Compound, Space group, System, Theory, Remark, Result
Co2Al3, P-3m1, +2% biaxial strain in the (11-20) plane, rSCAN, -, density of states within about 0.2 eV of the Fermi level 0.787 states/eV per atom
Ga3AlAsSb3, R3m, -, OFR2, -, density of states within about 0.2 eV of the Fermi level 0.031 states/eV per atom
V2InO6, C2/m, biaxially strained by +1.5% in the (001) plane, r²SCAN, -, "density of states within about 0.2 eV of the Fermi level 0.269 states/eV per atom; spin polarisation near the Fermi level 100 %; largest spin moment on one atom 0.551 μB; energy relative to the unstrained cell 4.846 meV/atom; mean in-plane stress, positive in tension 4.560 GPa"
CaIrPb2, Cmcm, biaxially strained by +2% in the (001) plane, vdW-DF-cx, -, density of states within about 0.2 eV of the Fermi level 0.517 states/eV per atom
Lu3PdNi2, P4/mmm, "+2% biaxial strain in the (100) plane, other dimensions held", GGA-PBEsol, -, "density of states within about 0.2 eV of the Fermi level 0.628 states/eV per atom; energy relative to the unstrained cell 10.61 meV/atom; mean in-plane stress, positive in tension 4.591 GPa"
YPd5Al4, P4/mmm, -, SCAN+rVV10, doubtful, density of states within about 0.2 eV of the Fermi level 0.367 states/eV per atom
Sc3Ni2Ag, P4/mmm, +2.4% biaxial strain in the (100) plane, LDA, -, density of states within about 0.2 eV of the Fermi level 0.787 states/eV per atom
Zr6RuC, P-1, -, r²SCAN, -, density of states within about 0.2 eV of the Fermi level 0.630 states/eV per atom
Co3Ni3Cu, Cm, -, HISS, -, density of states within about 0.2 eV of the Fermi level 0.265 states/eV per atom; spin polarisation near the Fermi level -21.50 %; largest spin moment on one atom 2.151 μB
TaNbSe, P4mm, on the lattice of TaNbS, HSE06+D3(BJ), -, density of states within about 0.2 eV of the Fermi level 0.282 states/eV per atom
MnSnGe, I4mm, -, GGA-PBEsol, -, density of states within about 0.2 eV of the Fermi level 0.493 states/eV per atom; mean Fermi velocity 5.066 10⁵ m/s; spin polarisation near the Fermi level -3.20 %; largest spin moment on one atom 2.466 μB
Sc4AsSe3, Cmmm, "ε_[010] = +3%, uniaxial", r²SCAN, -, "density of states within about 0.2 eV of the Fermi level 0.495 states/eV per atom; energy relative to the unstrained cell 9.167 meV/atom; uniaxial stress, positive in tension 4.617 GPa"
Ca5Ga4Ge, P4/mmm, -, r²SCAN, -, density of states within about 0.2 eV of the Fermi level 0.427 states/eV per atom
Hf4TiMo, Amm2, 4 GPa, HSE12s, -, density of states within about 0.2 eV of the Fermi level 0.784 states/eV per atom
ZrAgAl, P-62m, -, GGA-PBEsol, -, density of states within about 0.2 eV of the Fermi level 0.410 states/eV per atom; shear modulus (Hill average) 55.72 GPa; Young's modulus (Hill average) 145.4 GPa; elastic constant C11 186.3 GPa; elastic constant C12 82.08 GPa; elastic constant C13 102.0 GPa
Pt2CuAl4, R-3m, -, LAK, -, density of states within about 0.2 eV of the Fermi level 0.298 states/eV per atom
Ta2Cr3Ni, R-3m, -, r2SCAN-L, -, density of states within about 0.2 eV of the Fermi level 1.366 states/eV per atom
SnTe3, P4/nmm, initialized in the P4/nmm phase, HSE, -, density of states within about 0.2 eV of the Fermi level 0.379 states/eV per atom
Zr2S3, C2/m, "ε_[100] = -0.75%, uniaxial", AM05, -, density of states within about 0.2 eV of the Fermi level 0.475 states/eV per atom
SrNi3O4, Cmmm, -, r2SCAN+rVV10, -, density of states within about 0.2 eV of the Fermi level 0.442 states/eV per atom; spin polarisation near the Fermi level -99.21 %; largest spin moment on one atom 1.198 μB
YAuPb, P6_3/mmc, -, HSE12s+SOC, -, density of states within about 0.2 eV of the Fermi level 0.375 states/eV per atom
VAu3, Pm-3m, at the lattice parameters of VRh3, HSE, -, density of states within about 0.2 eV of the Fermi level 0.341 states/eV per atom; spin polarisation near the Fermi level 50.31 %; shear modulus (Hill average) 121.4 GPa; Young's modulus (Hill average) 335.9 GPa; elastic constant C11 571.4 GPa; elastic constant C12 437.9 GPa
Cr3Ga, Pm-3n, -, MS-PBEl, -, density of states within about 0.2 eV of the Fermi level 0.699 states/eV per atom
TaFeGa5, P4/mmm, -, LDA, "doubtful: the k-mesh, or the interpolation on it, may be too coarse", density of states within about 0.2 eV of the Fermi level 0.501 states/eV per atom
TaIr2, Cmcm, -, r²SCAN, -, density of states within about 0.2 eV of the Fermi level 0.549 states/eV per atom
B3N2As, P3m1, -, r²SCAN, -, density of states within about 0.2 eV of the Fermi level 0.074 states/eV per atom
Pd2NiSi2, P3m1, -, GAM, doubtful: it relaxed to a cell whose proportions differ from the given one's by over 8%, density of states within about 0.2 eV of the Fermi level 0.823 states/eV per atom
Sc2FeGe4Sn2, I4/mmm, -, GGA-PBEsol, -, density of states within about 0.2 eV of the Fermi level 0.360 states/eV per atom
osmium(VI) fluoride, R-3, -, SCAN+rVV10, -, density of states within about 0.2 eV of the Fermi level 0.726 states/eV per atom; spin polarisation near the Fermi level 100 %; largest spin moment on one atom 1.450 μB
Co5Ni3Pt2, Amm2, -, HSE, -, density of states within about 0.2 eV of the Fermi level 0.303 states/eV per atom; spin polarisation near the Fermi level -31.60 %; largest spin moment on one atom 2.223 μB
Hf5Ta, P-62m, -, HSE, -, density of states within about 0.2 eV of the Fermi level 0.840 states/eV per atom
AgInSe2, R-3m, +3.6% shear strain between [0001] and [11-20], LDA, -, density of states within about 0.2 eV of the Fermi level 0.252 states/eV per atom; mean Fermi velocity 3.927 10⁵ m/s